Calculated properties

Calculations on the reaction of GeH$_2$(SiH$_3$)–SiH$_3$ (model compound for SiGe) with HF and the H$_3$O⁺ ion that cleaves the Ge–Si linkage in water (+3 explicit H2O, [etchant] = 1 mol/L, preassociated, dissociative) with ωB97M-V/SMD//B3LYP-D4 (remark: this method missed its lab check; the change with temperature is unreliable; ωB97M-V's barriers for Ge and SiGe are far above those from measured etch rates) yield a largest free energy barrier at 80 °C measured from the reactants or any preceding minimum of 195.8 kJ/mol and a lg(k/s⁻¹) per bond from Eyring theory at 80 °C and c(preassociated etchant) = 1 mol/L of -16.1.
With r2SCAN+rVV10, we obtain for the reaction O-WCl5* + NH3 → O-WCl4(NH2)* + HCl (co-reactant's ligand exchange; following O-H* + WCl6 → O-WCl5* + HCl; the grafted W is bonded to one O of the surface) on α-cristobalite SiO2(101) with 4.9 single silanols per nm² (1.63 nm² cell) a computed HOMO–LUMO gap of the thin slab before reaction (including surface states) of 2.19 eV and a computed E$_{gap}$ (thin slab, incl. surface states, after reaction, any gas product removed) of 2.50 eV.
Calculations on the reaction Hf(C2H5)* + F* + Zn(C2H5)2(g) → Hf(C2H5)2* + ZnF(C2H5)(g) at a top Hf atom (originally bonded to 6 F) on HfF$_4$ ($\bar{1}$11) (in-plane supercell area: 1.78 nm2) with RPBE//r2SCAN+rVV10 (remark: not checked against measurements) yield a reaction energy of the ligand uptake step of 1.35 eV.
Calculations on the band of the Zr-F stretch of F bonded to two Zr (mixed with the antisymmetric Zr-F stretch of F bonded to three Zr; the lower in wavenumber of 2 such; 3 modes per cell) on fluorinated monoclinic ZrO2(-111), with 18.0 F per nm² (slab model with a cell area of 1.3 nm²) with r2SCAN+rVV10 (remark: less sure, as it couples to atoms that were held) yield a contrib. of named motion to band of 54 %.
Calculations on the Cu–B complex (Cu$_{Ga}$–B$_{Ga}$) in zinc blende gallium monoarsenide [F$\bar{4}$3m, No. 216] (charge -2, Cs symmetry, local vibrational mode: the highest of 3) with r²SCAN yield a ¹¹B→¹⁰B isotope shift of the harmonic frequency for the defect's B atom of 23.4 1/cm.
Calculations on S migration by the interstitial mechanism in Ti [P63/mmc] (in the fastest direction, within the (001) plane) with r2SCAN + harmonic transition-state theory (remark: not checked against measurements) yield a log₁₀ D (D in m²/s) at 100 °C of -21.7, a log₁₀ D (D in m²/s) at 400 °C of -14.6, a log₁₀ D (D in m²/s) at 800 °C of -11.3, an Arrhenius activation energy E$_a$ of diffusion at 400 °C of 1.17 eV and a log₁₀[D₀/(m² s⁻¹)] at 400 °C of -5.8.
Calculations on F on O's site next to Nb on Hf's site in monoclinic HfO2 [P21/c] (charge 0, spin 1, on the O site with 3 Hf at a mean 2.08 Å, about C1 symmetry, nucleus: O with 3 Hf at 2.12 to 2.22 Å and 1 Nb at 2.17 Å, 2.17 Å from the atom with the most spin) with HSE06 yield a ¹⁷O isotropic hyperfine coupling constant of 2.30 MHz, an anisotropic ¹⁷O hyperfine coupling constant b (A∥ = a + 2b) of 1.52 MHz, an eQV_zz/h at the ¹⁷O nucleus of -1.32 MHz, an EFG asymmetry parameter η of 0.35, a Voronoi spin population of the atom of 0.058 electrons and a site-projected net spin of s character (PAW sphere) of -0.001 electrons.
Calculations on an N atom (bonded to 2 C and Zr, and to Si of the surface) of intact adsorbed Zr(NMe2)4 on F-covered Si(100)-p(2×1) with all dimers doubly occupied (one F per dimer Si) (coverage 0.85 × 10¹⁴ cm⁻²) with r2SCAN ΔSCF on r2SCAN+rVV10 geometries (remark: its lab check passed, but had no case like this; at best metastable, as a reacted form is lower) yield an E$_B$(N 1s) (adsorbate-free surface E$_{vac}$ = 0, calibrated to one experimental line) of 404.99 eV.
With RPBE//r2SCAN+rVV10, we obtain for the etch step (*N)2(*NH)SiF + COF2(g) → (*N)2SiF2 + *NH(COF) (COF2 breaking the Si-N back bond (to *NH)) on β-Si3N4(0001) with 6.0 F and 6.0 NH per nm² (1.50 nm² cell) (remark: not checked against measurements) an adsorption energy of the pre-reaction complex (negative if exothermic) of 0.15 eV, a relative energy of the product (separated reactants = 0) of 2.93 eV and a ΔE$_{rxn}$ (separated reactants → product, best site found) of 1.97 eV.
With DD-RSH-CAM, we obtain for a substitutional Na impurity at the Ba site (Na$_{Ba}$) in rhombohedral barium titanium oxide (remark: a further charge may be stable; this method missed its lab check) a maximum stable charge state, q$_{max}$ of 3 e and a minimum stable charge q$_{min}$ of -1 e.
Calculations on a Ga atom (bonded to 4 O at 1.88 to 1.94 Å) in non-crystalline Ga-Zn oxide of metal composition Ga:Zn = 2:1 (undefected host, quenched structure no. 3) with LAK on r2SCAN geometries (remark: such values missed their lab check; a learned potential made the glass) yield a C_Q(⁷¹Ga) of 21.3 MHz.
Calculations on Zn on Cu's site next to Zn on Cu's site in Cu2O [Pn-3m] (in its lowest form at each charge) with HSE06 (remark: the pair may not be bound; not checked against measurements) yield a charge-state +2 relaxation volume, Fermi level pinned to the valence band edge of 4.4 Å³, a charge-state +2 relaxation volume, Fermi level pinned to the conduction band edge of 12.1 Å³, a lowest (most negative or least positive) strain derivative of the formation energy among defect orientations, (001) biaxial tension, charge state +2, Fermi level at the valence band maximum of -18 meV/%, a maximum dE_f/dε over defect orientations for biaxial tensile strain in the (001) plane, q = +2, E$_F$ at the VBM of -5 meV/%, a strain sensitivity of the defect formation energy under [110] uniaxial tensile stress, signed minimum over orientations (q = +2, Fermi level at VBM) of -13 meV/% and a formation energy change per unit tensile strain under [110] uniaxial stress, highest value over orientations, q = +2, E$_F$ at the valence band maximum of 0 meV/%.
With PBEsol on HSE06 geometries, we obtain for Tc replacing Zn in zincite (ZnO) (charge +1, spin 2, about Cs symmetry, nucleus: O with 3 Zn at 1.95 to 2.03 Å and 1 Tc at 2.05 Å, 2.05 Å from the atom with the most spin, mean of 2 alike) a ¹⁷O isotropic hyperfine coupling constant of -7.75 MHz, an anisotropic ¹⁷O hyperfine coupling constant b (A∥ = a + 2b) of 1.25 MHz, an eQV_zz/h at the ¹⁷O nucleus of 1.12 MHz and a Voronoi spin population of the atom of 0.161 electrons.
With RPBE//r2SCAN+rVV10, we obtain for the reaction AlMe3 → AlMe2* + Me* (dissociative adsorption) on MgO(100) clean surface (1.41 nm² simulation cell) (remark: r2SCAN+rVV10 missed its lab check on barriers) a ΔE‡ (from the adsorbed state) of 1.98 eV, an E$_{TS}$ relative to separated reactants of 1.33 eV and an activation energy for the back reaction of 0.13 eV.
With r2SCAN+rVV10//rev-vdW-DF2, we obtain for solid C15H39N4SbSi3 (SMILES C[Si](C)(C)[N]1CCN2CC[N]([Si](C)(C)C)[Sb]1[N]([Si](C)(C)C)CC2) (molecular crystal, space group R-3, 2 formula units per primitive cell) (remark: the same calculation in rev-vdW-DF2 missed its lab check on differences between like compounds; melting and decomposition are ignored) a log10(p$_{vap}$/Pa) at 25 °C of -5.2, a log10(p$_{vap}$/Pa) at 100 °C of -0.5, a log10(p$_{vap}$/Pa) at 150 °C of 1.7, a log10(p$_{vap}$/Pa) at 200 °C of 3.4 and a temperature giving 1 Torr saturation vapor pressure over the solid of 435 K.
Calculations on the Si-O pair (Si on Al's site and O off-centre on a vacant Ni site) in NiAl [Pm-3m] (CsCl type structure, 108-site supercell, 3.79 Å apart, on lattice sites 4.75 Å apart, sharing 1 host neighbour, O beside 4 Al and 1 Ni) with RPBE on rescaled r2SCAN geometries (remark: not checked against measurements; may include binding to the vacancy beside O) yield a pair binding energy (positive when binding is favorable) of 0.057 eV.